Simulation summary

Q: What does rVV10 give for H3OI in No. 160 (remark: doubtful: it relaxed to a cell whose proportions differ from the given one's by over 8%)?
A: The minimum optical phonon frequency ω_min at the Γ point (imaginary modes negative) is 144.4 cm-1.

Q: What does r2SCAN+D3(BJ) give for the titanium tungsten carbide Ti2W3C5 in No. 38?
A: The theoretical Eg is 0.00 eV.

Q: What does HSE06 give for the tantalum zirconium tungsten carbide Ta2ZrWC3 in No. 160?
A: The theoretical Eg is 0.00 eV.

Task: estimate the r2SCAN result for BaTiAs2S8 in No. 147.
Answer: harmonic mean of the directional hole effective masses 1.100 m₀

Task: estimate the HSE06+D3(BJ) result for ZrSn2S4Se2 in No. 156.
Answer: theoretical Eg 1.18 eV

Q: What does SCAN+rVV10 give for rhombohedral graphite (carbon) (under biaxial strain of -1.6% in the (0001) plane)?
A: The elastic strain energy is 19.30 meV atom⁻¹ and the mean in-plane normal stress in the tension-positive convention is -22.54 GPa.

Task: estimate the PET-MAD-S 1.6 (machine-learned potential) result for the cesium thallium hafnium fluoride CsTlHfF6 in No. 149.
Answer: enthalpy of formation -3.41 eV per atom

Q: What does PBEsol give for Ga5Al2SbAs6 in No. 160 (under uniaxial strain of +1% in the [11-20] direction)?
A: The minimum optical phonon frequency ω_min at the Γ point (imaginary modes negative) is 31.07 cm-1.

Task: estimate the PBEsol+D3 result for Ca3Al2Te6 in R3.
Answer: theoretical direct band gap 0.980 eV

Q: What does PBEsol give for CuAl3P2Se2 in P-4m2?
A: The harmonic mean of the directional hole effective masses is 0.510 m₀, the Voigt–Reuss–Hill shear modulus is 35.50 GPa, the VRH-averaged elastic modulus E is 92.68 GPa, the elastic constant C11 is 137.1 GPa and the elastic constant C12 is 38.50 GPa.

Task: estimate the PBEsol result for ordered SnS0.75Te0.25 in No. 12.
Answer: enthalpy of formation -0.40 eV per atom

Task: estimate the HSE06 result for Ti3V2WRh3Ga3 in Imm2.
Answer: theoretical Eg 0.00 eV